compound  case  functional  Ca 4s share of the orbital emptied by vertical ionization [%]  I 5p share of the orbital emptied by vertical ionization [%]  share of the orbital emptied by vertical ionization that lies outside the free atoms' occupied shells [%]  root-mean-square radius of the orbital emptied by vertical ionization [Å]
gaseous CaI  name: calcium monoiodide  ωB97M-V//ωB97X-D3(BJ)  83  6  9  2.3